Calculated properties

1. L12 TiCo3 (space group Pm-3m, #221), -1.2% (111) biaxial strain: GGA-PBEsol net magnetic moment 0.1 μB per atom
2. vanadium(IV) selenide (space group P42/mnm, #136): GGA-PBEsol net magnetic moment 0.1 μB per atom
3. TiTaMg2 (space group P4/mmm): HISS net magnetic moment 0.3 μB per atom
4. NbCoAg (space group P63/mmc, #194): HSE06 net magnetic moment 0.6 μB per atom
5. TiRhNiCu (space group Pmmm), on the lattice of HfRhNiCu: GGA-PBEsol net magnetic moment 0.0 μB per atom
6. MnPtF6 (space group R-3, #148), +2% uniaxial strain parallel to [11-20]: AM05 net magnetic moment 0.0 μB per atom
7. TiFePt2 (space group Fmmm, #69): PBEsol+SOC net magnetic moment 0.6 μB per atom
8. TiV3C2 (space group P3m1, #156), at the lattice parameters of TiTa3C2: mBEEF net magnetic moment 0.2 μB per atom
9. BaMo2O4 (space group Imma, #74): BEEF-vdW net magnetic moment 0.0 μB per atom
10. Fe3Ni2 (space group C2/m, #12): r²SCAN net magnetic moment 2.0 μB per atom [experimental value: Fe0.6Ni0.4 (alloy, Fm-3m): saturation moment per atom = 1.82 μB]
11. CsAg2CeCl6 (space group R3, #146), at the lattice parameters of CsNa2CeCl6: MGGAC net magnetic moment 0.1 μB per atom
12. MnNiTe4 (space group P2/m, #10): LDA net magnetic moment 0.4 μB per atom